Calculated properties

Calculations on orthorhombic Pt3Cu4Ag [Pmmm, #47] (spin-orbit: if heavy) with the Boltzmann equation for a metal (on r²SCAN's electron-phonon coupling, with PBEsol's spin-orbit correction) yield a ρph(300 K) of 9.46 uOhm cm, a phonon-limited resistivity at 300 K along the most conductive direction (r2SCAN, with any spin-orbit correction) of 8.11 uOhm cm, a resistivity along the most resistive direction divided by that along the least resistive (r²SCAN, any spin-orbit correction included) of 1.29, a r2SCAN electron mean free path at 300 K, including any spin-orbit correction of 13.3 nm, a Drude momentum relaxation time of electrons at 300 K in r2SCAN, with any spin-orbit coupling correction included of 19.2 fs and a line resistivity at 8 nm linewidth and 300 K (square cross-section, r2SCAN with any spin-orbit coupling correction) of 18.6 uOhm cm.
With phonons alone in r²SCAN, at 300 K, we obtain for monoclinic Sr4Zn3Ge [C2/m, #12] (spin-orbit: if heavy) a ρph(300 K) of 60.60 uOhm cm and a r2SCAN electron mean free path at 300 K, including any spin-orbit correction of 5.6 nm.
With phonons alone in PBEsol, with the spins held in order, at 300 K, we obtain for Fe3Pt4Cu [P4/mmm] a ρph(300 K) of 4.66 uOhm cm and a phonon-limited electron mean free path at 300 K of 35.0 nm.
With the Boltzmann equation for a metal (on r²SCAN's electron-phonon coupling, with PBEsol's spin-orbit correction), we obtain for hexagonal YbHg2 [P6/mmm, #191] a ρph(300 K) of 25.84 uOhm cm.
With the Boltzmann equation for a metal (on r²SCAN's electron-phonon coupling, with PBEsol's spin-orbit correction), we obtain for tetragonal Sc5Sb4S [I4/m, #87] (spin-orbit: if heavy) a ρph(300 K) of 34.69 uOhm cm, a phonon-limited resistivity at 300 K along the most conductive direction (r2SCAN, with any spin-orbit correction) of 31.45 uOhm cm, a resistivity along the most resistive direction divided by that along the least resistive (r²SCAN, any spin-orbit correction included) of 1.39, a r2SCAN electron mean free path at 300 K, including any spin-orbit correction of 9.2 nm, a Drude momentum relaxation time of electrons at 300 K in r2SCAN, with any spin-orbit coupling correction included of 14.8 fs and a line resistivity at 8 nm linewidth and 300 K (square cross-section, r2SCAN with any spin-orbit coupling correction) of 63.3 uOhm cm.
With phonons alone in r²SCAN, at 300 K, we obtain for trigonal ScTi2N3 [P-3m1, #164] (spin-orbit: if heavy) a ρph(300 K) of 27.21 uOhm cm and a r2SCAN electron mean free path at 300 K, including any spin-orbit correction of 4.8 nm.
Calculations on Sr3ZnAl4 [P63mc] (spin-orbit: if heavy) with phonons alone in r²SCAN, at 300 K yield a ρph(300 K) of 42.69 uOhm cm and a r2SCAN electron mean free path at 300 K, including any spin-orbit correction of 7.4 nm.
Calculations on monoclinic Zr4NbC5 [C2/m, #12] (spin-orbit: if heavy) with phonons alone in r²SCAN, at 300 K yield a ρph(300 K) of 22.40 uOhm cm and a r2SCAN electron mean free path at 300 K, including any spin-orbit correction of 8.6 nm.
With phonons alone in r²SCAN, at 300 K, we obtain for Ti3GaC2 [P63/mmc] (spin-orbit: if heavy) a ρph(300 K) of 18.60 uOhm cm and a r2SCAN electron mean free path at 300 K, including any spin-orbit correction of 10.4 nm.
With phonons alone in PBEsol, with the spins held in order, at 300 K, we obtain for Mn5Co6Ga [Cmmm] a ρph(300 K) of 33.78 uOhm cm.
With the Boltzmann equation for a metal (on r²SCAN's electron-phonon coupling, with PBEsol's spin-orbit correction), we obtain for hexagonal Ca2PtGe3 [P6/mmm, #191] (spin-orbit: if heavy) a ρph(300 K) of 41.92 uOhm cm, a phonon-limited resistivity at 300 K along the most conductive direction (r2SCAN, with any spin-orbit correction) of 32.68 uOhm cm, a resistivity along the most resistive direction divided by that along the least resistive (r²SCAN, any spin-orbit correction included) of 1.49, a r2SCAN electron mean free path at 300 K, including any spin-orbit correction of 9.6 nm, a Drude momentum relaxation time of electrons at 300 K in r2SCAN, with any spin-orbit coupling correction included of 13.3 fs and a line resistivity at 8 nm linewidth and 300 K (square cross-section, r2SCAN with any spin-orbit coupling correction) of 47.1 uOhm cm.
With phonons alone in PBEsol, with the spins held in order, at 300 K, we obtain for cubic HfFeCo4 [F-43m, #216] a ρph(300 K) of 26.62 uOhm cm and a phonon-limited electron mean free path at 300 K of 11.0 nm.
Calculations on orthorhombic ThAuAl2 [Cmcm, #63] (spin-orbit: if heavy) with the Boltzmann equation for a metal (on r²SCAN's electron-phonon coupling, with PBEsol's spin-orbit correction) yield a ρph(300 K) of 73.82 uOhm cm, a phonon-limited resistivity at 300 K along the most conductive direction (r2SCAN, with any spin-orbit correction) of 54.28 uOhm cm, a resistivity along the most resistive direction divided by that along the least resistive (r²SCAN, any spin-orbit correction included) of 1.79, a r2SCAN electron mean free path at 300 K, including any spin-orbit correction of 3.8 nm, a Drude momentum relaxation time of electrons at 300 K in r2SCAN, with any spin-orbit coupling correction included of 6.5 fs and a line resistivity at 8 nm linewidth and 300 K (square cross-section, r2SCAN with any spin-orbit coupling correction) of 75.6 uOhm cm.
Calculations on monoclinic Fe8Co2Ga [C2/m, #12] with phonons alone in PBEsol, with the spins held in order, at 300 K yield a ρph(300 K) of 6.79 uOhm cm and a phonon-limited electron mean free path at 300 K of 24.6 nm.
Calculations on orthorhombic TiGeSi [Cmcm, #63] (spin-orbit: if heavy) with phonons alone in r²SCAN, at 300 K yield a ρph(300 K) of 22.91 uOhm cm and a r2SCAN electron mean free path at 300 K, including any spin-orbit correction of 10.3 nm.
Calculations on W-phase YMgZn2 (spin-orbit: if heavy) with phonons alone in r²SCAN, at 300 K yield a ρph(300 K) of 11.40 uOhm cm and a r2SCAN electron mean free path at 300 K, including any spin-orbit correction of 12.2 nm.